Computed values

* Fe2Y3Ge7 (P2/m, No. 10), neutral iron-site vacancy (VFe), 24-atom simulation cell: HSE06 hybrid DFT density of electronic states g(E) within roughly 0.4 eV on either side of the Fermi level 0.415 states/eV per atom
* Cu5Sn (F-43m), Cd substituting for Sn, 1 in 4: PET-OMAD-S (machine-learned potential) substitution energy E_sub 0.18 eV
* PdFeYSi2 (I-4m2, No. 119): TM density of electronic states g(E) within roughly 0.2 eV on either side of the Fermi level 0.486 states/eV per atom
* Ni2In3 (P-3m1), W substituting for Ni, 1 in 12: AM05 density of electronic states g(E) within roughly 0.4 eV on either side of the Fermi level 0.445 states/eV per atom